Q: What does r²SCAN give for La$_4$Cu$_3$Zn [No. 25]?
A: The imaginary dielectric function ε$_2$ (interband only) at 3 eV is 9.1 and the imaginary dielectric function ε$_2$ (interband only) at 5 eV is 5.1.

Q: What does r²SCAN give for MnPt$_2$ [No. 63]?
A: The imaginary dielectric function ε$_2$ (interband only) at 3 eV is 16 and the imaginary dielectric function ε$_2$ (interband only) at 5 eV is 5.8.

Task: estimate the r²SCAN result for Sc$_6$Ir$_5$Cu [No. 71].
Answer: imaginary dielectric function ε$_2$ (interband only) at 0.5 eV 80, imaginary dielectric function ε$_2$ (interband only) at 0.75 eV 73, imaginary dielectric function ε$_2$ (interband only) at 1 eV 58, imaginary dielectric function ε$_2$ (interband only) at 1.25 eV 41, imaginary dielectric function ε$_2$ (interband only) at 1.5 eV 24 and imaginary dielectric function ε$_2$ (interband only) at 2 eV 12

Q: What does r²SCAN give for IrPt$_4$Zn$_5$ [No. 123]?
A: The imaginary dielectric function ε$_2$ (interband only) at 0.5 eV is 49, the imaginary dielectric function ε$_2$ (interband only) at 0.75 eV is 34, the imaginary dielectric function ε$_2$ (interband only) at 1 eV is 25, the imaginary dielectric function ε$_2$ (interband only) at 1.25 eV is 18, the imaginary dielectric function ε$_2$ (interband only) at 1.5 eV is 16 and the imaginary dielectric function ε$_2$ (interband only) at 2 eV is 13.

Q: What does r²SCAN give for CaY4Pd15 [P4/mmm]?
A: The imaginary dielectric function ε$_2$ (interband only) at 0.5 eV is 16, the imaginary dielectric function ε$_2$ (interband only) at 0.75 eV is 3.6, the imaginary dielectric function ε$_2$ (interband only) at 1 eV is 4.7, the imaginary dielectric function ε$_2$ (interband only) at 1.25 eV is 14, the imaginary dielectric function ε$_2$ (interband only) at 1.5 eV is 13 and the imaginary dielectric function ε$_2$ (interband only) at 2 eV is 13.

Task: estimate the r²SCAN result for ScHfSnC [P-3m1].
Answer: imaginary dielectric function ε$_2$ (interband only) at 3 eV 11 and imaginary dielectric function ε$_2$ (interband only) at 5 eV 10

Q: What does r²SCAN give for Fe4NiGe2 [R-3m]?
A: The imaginary dielectric function ε$_2$ (interband only) at 3 eV is 12 and the imaginary dielectric function ε$_2$ (interband only) at 5 eV is 9.9.

Task: estimate the r²SCAN result for K$_2$Hg$_7$ [No. 164].
Answer: imaginary dielectric function ε$_2$ (interband only) at 3 eV 15 and imaginary dielectric function ε$_2$ (interband only) at 5 eV 2.2

Task: estimate the r²SCAN result for Ca$_5$GaAl$_4$Si$_5$ [No. 187].
Answer: imaginary dielectric function ε$_2$ (interband only) at 0.5 eV 21, imaginary dielectric function ε$_2$ (interband only) at 0.75 eV 13, imaginary dielectric function ε$_2$ (interband only) at 1 eV 14, imaginary dielectric function ε$_2$ (interband only) at 1.25 eV 13, imaginary dielectric function ε$_2$ (interband only) at 1.5 eV 8.6 and imaginary dielectric function ε$_2$ (interband only) at 2 eV 8.9

Task: estimate the r²SCAN result for Nb$_3$BP [No. 63].
Answer: imaginary dielectric function ε$_2$ (interband only) at 3 eV 18 and imaginary dielectric function ε$_2$ (interband only) at 5 eV 11

Task: estimate the r²SCAN result for Mg2Ir2Si [C2/c].
Answer: imaginary dielectric function ε$_2$ (interband only) at 3 eV 11 and imaginary dielectric function ε$_2$ (interband only) at 5 eV 7.4

Task: estimate the r²SCAN result for Sc$_2$ZrAl$_5$ [No. 139].
Answer: imaginary dielectric function ε$_2$ (interband only) at 3 eV 14 and imaginary dielectric function ε$_2$ (interband only) at 5 eV 10

Task: estimate the r²SCAN+rVV10 result for Ba$_2$RhCuN [No. 123].
Answer: imaginary dielectric function ε$_2$ (interband only) at 3 eV 7.4 and imaginary dielectric function ε$_2$ (interband only) at 5 eV 3.7

Task: estimate the r²SCAN result for HfZrMoPt [No. 99].
Answer: imaginary dielectric function ε$_2$ (interband only) at 3 eV 18 and imaginary dielectric function ε$_2$ (interband only) at 5 eV 12

Task: estimate the r²SCAN result for Sr$_3$Pt$_2$Cu$_4$ [No. 12].
Answer: imaginary dielectric function ε$_2$ (interband only) at 3 eV 10 and imaginary dielectric function ε$_2$ (interband only) at 5 eV 4.3

Q: What does r²SCAN give for Ta2Ni3Pt2 [C2/m]?
A: The imaginary dielectric function ε$_2$ (interband only) at 0.5 eV is 23, the imaginary dielectric function ε$_2$ (interband only) at 0.75 eV is 17, the imaginary dielectric function ε$_2$ (interband only) at 1 eV is 27, the imaginary dielectric function ε$_2$ (interband only) at 1.25 eV is 30, the imaginary dielectric function ε$_2$ (interband only) at 1.5 eV is 29 and the imaginary dielectric function ε$_2$ (interband only) at 2 eV is 22.

Task: estimate the r²SCAN result for W$_3$Ni$_3$C [No. 227].
Answer: imaginary dielectric function ε$_2$ (interband only) at 0.5 eV 129, imaginary dielectric function ε$_2$ (interband only) at 0.75 eV 57, imaginary dielectric function ε$_2$ (interband only) at 1 eV 52, imaginary dielectric function ε$_2$ (interband only) at 1.25 eV 43, imaginary dielectric function ε$_2$ (interband only) at 1.5 eV 46 and imaginary dielectric function ε$_2$ (interband only) at 2 eV 29

Task: estimate the r²SCAN result for MgCuSn [No. 186].
Answer: imaginary dielectric function ε$_2$ (interband only) at 0.5 eV 29, imaginary dielectric function ε$_2$ (interband only) at 0.75 eV 13, imaginary dielectric function ε$_2$ (interband only) at 1 eV 18, imaginary dielectric function ε$_2$ (interband only) at 1.25 eV 12, imaginary dielectric function ε$_2$ (interband only) at 1.5 eV 12 and imaginary dielectric function ε$_2$ (interband only) at 2 eV 15

Q: What does r²SCAN give for YRhZnSi$_2$ [No. 119]?
A: The imaginary dielectric function ε$_2$ (interband only) at 3 eV is 13 and the imaginary dielectric function ε$_2$ (interband only) at 5 eV is 8.5.

Task: estimate the r²SCAN result for Y$_2$Al$_3$Ge [No. 25].
Answer: imaginary dielectric function ε$_2$ (interband only) at 0.5 eV 25, imaginary dielectric function ε$_2$ (interband only) at 0.75 eV 13, imaginary dielectric function ε$_2$ (interband only) at 1 eV 12, imaginary dielectric function ε$_2$ (interband only) at 1.25 eV 17, imaginary dielectric function ε$_2$ (interband only) at 1.5 eV 27 and imaginary dielectric function ε$_2$ (interband only) at 2 eV 22

Task: estimate the r²SCAN result for Y3MgCu8 [R3m].
Answer: imaginary dielectric function ε$_2$ (interband only) at 3 eV 11 and imaginary dielectric function ε$_2$ (interband only) at 5 eV 6.4

Task: estimate the r²SCAN result for VCoNiGa [I-4m2].
Answer: imaginary dielectric function ε$_2$ (interband only) at 0.5 eV 17, imaginary dielectric function ε$_2$ (interband only) at 0.75 eV 16, imaginary dielectric function ε$_2$ (interband only) at 1 eV 16, imaginary dielectric function ε$_2$ (interband only) at 1.25 eV 15, imaginary dielectric function ε$_2$ (interband only) at 1.5 eV 15 and imaginary dielectric function ε$_2$ (interband only) at 2 eV 33

Task: estimate the r²SCAN result for PdAgAl$_2$ [No. 123].
Answer: imaginary dielectric function ε$_2$ (interband only) at 3 eV 13 and imaginary dielectric function ε$_2$ (interband only) at 5 eV 6.1

Task: estimate the r²SCAN result for Ta$_5$Nb$_5$Rh$_2$ [No. 12].
Answer: imaginary dielectric function ε$_2$ (interband only) at 0.5 eV 136, imaginary dielectric function ε$_2$ (interband only) at 0.75 eV 97, imaginary dielectric function ε$_2$ (interband only) at 1 eV 74, imaginary dielectric function ε$_2$ (interband only) at 1.25 eV 53, imaginary dielectric function ε$_2$ (interband only) at 1.5 eV 43 and imaginary dielectric function ε$_2$ (interband only) at 2 eV 26

Q: What does r²SCAN give for MoPd$_2$Ge$_3$ [No. 26]?
A: The imaginary dielectric function ε$_2$ (interband only) at 0.5 eV is 29, the imaginary dielectric function ε$_2$ (interband only) at 0.75 eV is 20, the imaginary dielectric function ε$_2$ (interband only) at 1 eV is 20, the imaginary dielectric function ε$_2$ (interband only) at 1.25 eV is 24, the imaginary dielectric function ε$_2$ (interband only) at 1.5 eV is 22 and the imaginary dielectric function ε$_2$ (interband only) at 2 eV is 21.

Task: estimate the r²SCAN result for Ni$_3$Cu$_3$Al$_2$ [No. 47].
Answer: imaginary dielectric function ε$_2$ (interband only) at 3 eV 11 and imaginary dielectric function ε$_2$ (interband only) at 5 eV 7.2

Q: What does r²SCAN give for BiO2 [I4/m]?
A: The imaginary dielectric function ε$_2$ (interband only) at 3 eV is 1.3 and the imaginary dielectric function ε$_2$ (interband only) at 5 eV is 2.5.

Q: What does r²SCAN give for C15 NbCr$_2$?
A: The imaginary dielectric function ε$_2$ (interband only) at 0.5 eV is 55, the imaginary dielectric function ε$_2$ (interband only) at 0.75 eV is 33, the imaginary dielectric function ε$_2$ (interband only) at 1 eV is 31, the imaginary dielectric function ε$_2$ (interband only) at 1.25 eV is 36, the imaginary dielectric function ε$_2$ (interband only) at 1.5 eV is 39 and the imaginary dielectric function ε$_2$ (interband only) at 2 eV is 47.

Q: What does r²SCAN give for MgZr$_2$Zn$_2$ [No. 65]?
A: The imaginary dielectric function ε$_2$ (interband only) at 0.5 eV is 34, the imaginary dielectric function ε$_2$ (interband only) at 0.75 eV is 20, the imaginary dielectric function ε$_2$ (interband only) at 1 eV is 27, the imaginary dielectric function ε$_2$ (interband only) at 1.25 eV is 36, the imaginary dielectric function ε$_2$ (interband only) at 1.5 eV is 29 and the imaginary dielectric function ε$_2$ (interband only) at 2 eV is 23.

Task: estimate the r²SCAN result for Hf3CuAl3Ge2 [P-62m].
Answer: imaginary dielectric function ε$_2$ (interband only) at 3 eV 19 and imaginary dielectric function ε$_2$ (interband only) at 5 eV 11

Task: estimate the r²SCAN result for Ni3IrSb8 [P2/m].
Answer: imaginary dielectric function ε$_2$ (interband only) at 0.5 eV 34, imaginary dielectric function ε$_2$ (interband only) at 0.75 eV 28, imaginary dielectric function ε$_2$ (interband only) at 1 eV 28, imaginary dielectric function ε$_2$ (interband only) at 1.25 eV 25, imaginary dielectric function ε$_2$ (interband only) at 1.5 eV 25 and imaginary dielectric function ε$_2$ (interband only) at 2 eV 29

Q: What does r²SCAN give for Pd$_5$SiSb [No. 123]?
A: The imaginary dielectric function ε$_2$ (interband only) at 0.5 eV is 67, the imaginary dielectric function ε$_2$ (interband only) at 0.75 eV is 60, the imaginary dielectric function ε$_2$ (interband only) at 1 eV is 44, the imaginary dielectric function ε$_2$ (interband only) at 1.25 eV is 30, the imaginary dielectric function ε$_2$ (interband only) at 1.5 eV is 25 and the imaginary dielectric function ε$_2$ (interband only) at 2 eV is 17.